Calculated properties

compound, symmetry, system, method, remark, result
CO adsorption complex on an isolated two-dimensional MoSe₂ single layer, -, associative (non-dissociative) adsorption at 0.66 nm⁻², r2SCAN+rVV10, -, net Bader charge of the adsorbate -0.01 e; vacuum-level change caused by the adsorbate -0.01 eV
short-circuited Mo(110)/Hf₀.₅Zr₀.₅O₂(001)/Mo(110) capacitor with a polar Pca2_1 film, -, "8 cation planes thick, ordered alloy, bcc Mo strained to fit the film, abrupt single-domain model, polarization counted from cubic fluorite, with Nb in place of all the outermost cations and 1/2 O added for each outermost cation at its top interface, polarized toward the top interface", LDA on r2SCAN+rVV10 geometries, not checked against measurements, n-type Schottky barrier shift at the top interface with respect to the stoichiometric case 0.26 eV
amorphous SiO₂ surface with 4.1 OH nm⁻², -, "etch step (*O)3Si(OH) + HF(g) → (*O)3SiF + H2O(g) (HF replacing OH), Si site with initial Si–O bond lengths of 1.60, 1.63, 1.64 and 1.64 Å, cell area 1.45 nm²", ωB97M-V//r2SCAN+rVV10, "r2SCAN+rVV10 missed its lab check on barriers; one patch of a glass that a learned potential made; one site of one small amorphous model; the surface is metastable, as it has a lower form", forward activation barrier starting from the adsorbed reactant 1.38 eV
"thermal atomic layer deposition of MoSi₂ from MoF₆, followed by Si₂Cl₆ and then H₂, on the Si-terminated (112) surface of tetragonal MoSi₂", -, "doses: 10 Pa for 2 s then 100 Pa for 10 s then 100 Pa for 10 s, with 5 s purges", a mean-field microkinetic model on rev-vdW-DF2 (worse than guessing on published processes), "this model missed its lab check; saturation is unsure, as dense layers rebuild the surface; no growth of MoSi2; that may be false, as this functional puts deposition too far uphill", net Mo GPC at 400 °C 0.011 atoms/nm²
bare ZrN(100), -, "etch step *Zr + *NH2 + HCl(g) → *Zr-Cl + NH3(g) (HCl turning NH2 into NH3; once the site has reacted with 2 HCl), 1.36 nm² cell", r2SCAN+rVV10, the saddle covers only a later part of the step, "ZPE(TS) − ZPE(adsorbed state) 0.03 eV; zero-point correction to the apparent activation barrier, measured from the separated reactants 0.02 eV"
C2H5SH* on clean GaSb(110), -, associative (non-dissociative) adsorption at 0.63 nm⁻², rev-vdW-DF2//r2SCAN+rVV10, the same calculation in r2SCAN+rVV10 missed its lab check, "adsorption energy, negative when adsorption is favourable -0.82 eV"
"one Ta atom on free-standing pristine monolayer 1H-WSe2, at 2% biaxial tension", -, -, r2SCAN+rVV10, not checked against measurements; the top is a crossing of two electronic states; a trap on the path costs more to leave; assumes that the spin changes freely, trans-sheet penetration energy barrier measured from the as-landed position 0.31 eV
PtAl₂, Fm3̄m, "Ge_{Pt} center, chemical potentials bounded by the elemental phases or spontaneous vacancy formation, competing compounds not considered", optB86b-vdW on r2SCAN geometries, not checked against measurements, dissolution energy of Ge from bulk Ge (Pt-rich) 1.93 eV; dissolution energy of Ge from bulk Ge (Al-rich) -0.72 eV
ZnS, F-43m, "Cu on Zn's site at the Zn core of the 30° Shockley partial, Burgers vector 1/6⟨112⟩, line along ⟨110⟩, glide plane (111), core structure: glide set, unreconstructed, one defect per 15.2 Å of line", r2SCAN, "this method missed its lab check in Si; includes the potential of a charged line, which depends on the cell", "segregation energy to the dislocation with EF at VBM + 0.99 eV, sign chosen so that positive means attraction 1.07 eV; segregation energy to the dislocation with EF at VBM + 1.88 eV, sign chosen so that positive means attraction 1.07 eV"
BiSbTe3, P2/m, "vanadium (V, which isn't a vacancy) on Sb's site, an ordered alloy", DD-RSH-CAM, this charge state isn't settled, "d_min(V–Te), q = -1 2.94 Å; off-center displacement of V (charge state -1) 0.18 Å"
the reaction OC(O)CHC(O)O* → OC(O)CHCO* + O* on Pt(111), -, -, harmonic transition-state theory on optB88-vdW//rev-vdW-DF2, the same calculation in rev-vdW-DF2 missed its lab check on barriers, "log10 k_fwd (s⁻¹) at 200 °C 3.1; log10 k_fwd (s⁻¹) at 300 °C 4.9; log10 k_fwd (s⁻¹) at 400 °C 6.1; log10 of the reverse rate coefficient in s⁻¹ per surface site at 300 °C, for unit coverages of the reacting species 4.3"
Si(100)-2×1 slab with the dangling bond of every dimer atom saturated by one H, -, "reaction Si-H* + Cu(hfac)(vtms) → Si-Cu(vtms)* + Hhfac (ligand exchange on a hydrogen-ended surface; vtms = vinyltrimethylsilane), cell area 1.18 nm²", HSE06-D3(BJ)//r2SCAN+rVV10 with a ωB97M-V cluster correction, not checked against measurements, "pre-reaction adsorption energy (negative = energetically favorable) -0.82 eV; energy of reaction ΔEr (reactants and products both separated) 0.56 eV; ΔE (separated reactants → adsorbed products, before desorption) 0.12 eV; E_des of the gas-phase product 0.44 eV"